First-principles data

HfAlGe [Cmcm], +0.75% biaxial strain in the (001) plane / r2SCAN / unit-cell parameter a 3.871 angstrom / b lattice parameter 14.55 angstrom / unit-cell parameter c 3.796 angstrom / ρ_calc 8.639 g/cm³ / mean nearest-neighbour distance 2.722 angstrom / shortest bond length from Hf to its first coordination sphere 2.728 angstrom
intermetallic MgLa4Ag2Zn [R-3m, #166] / r2SCAN / unit-cell parameter a 5.439 angstrom / unit-cell parameter c 26.53 angstrom / ρ_calc 6.310 g/cm³ / mean nearest-neighbour distance 3.205 angstrom / shortest bond length from Mg to its first coordination sphere 3.404 angstrom / distance from magnesium to the furthest atom in its first coordination sphere 3.674 angstrom
C1 Ge2 Ni2 Y2 [C2/m, #12], external pressure of 8 GPa / r2SCAN / unit-cell parameter a 10.52 angstrom / b lattice parameter 3.877 angstrom / unit-cell parameter c 6.672 angstrom / ρ_calc 7.030 g/cm³ / mean nearest-neighbour distance 2.148 angstrom / shortest bond length from Ge to its first coordination sphere 2.305 angstrom
Ag2 Se1 Te2 [C2/m, #12] / r2SCAN / unit-cell parameter a 7.270 angstrom / b lattice parameter 4.152 angstrom / unit-cell parameter c 9.076 angstrom / ρ_calc 6.932 g/cm³ / mean nearest-neighbour distance 2.762 angstrom / interaxial angle β in the conventional cell 105.9 °
zinc manganese chromium oxide (ZnMn2CrO6) [R3, #146], biaxial ε∥ = +1.5%, (0001) plane / r2SCAN / unit-cell parameter a 5.064 angstrom / unit-cell parameter c 13.36 angstrom / ρ_calc 5.429 g/cm³ / mean nearest-neighbour distance 1.951 angstrom / shortest bond length from Mn to its first coordination sphere 1.932 angstrom / distance from manganese to the furthest atom in its first coordination sphere 2.031 angstrom
aluminum gold oxide (AlAu3O6) [C2/m, #12] / HSE06 / unit-cell parameter a 9.097 angstrom / b lattice parameter 6.100 angstrom / unit-cell parameter c 4.413 angstrom / ρ_calc 9.683 g/cm³ / mean nearest-neighbour distance 1.928 angstrom / interaxial angle β in the conventional cell 90.65 °
Br3 I1 [P-1, #2] / HSE06+D3 / unit-cell parameter a 5.818 angstrom / b lattice parameter 6.413 angstrom / unit-cell parameter c 8.886 angstrom / ρ_calc 3.947 g/cm³ / mean nearest-neighbour distance 2.609 angstrom / shortest bond length from I to its first coordination sphere 2.522 angstrom
BN [Fmm2] / rVV10 / unit-cell parameter a 2.518 angstrom / unit-cell parameter c 4.355 angstrom / ρ_calc 2.246 g/cm³ / mean nearest-neighbour distance 1.452 angstrom; vs experimental value: BN (phase not stated): density 2.27 g/cm³ (theoretical density)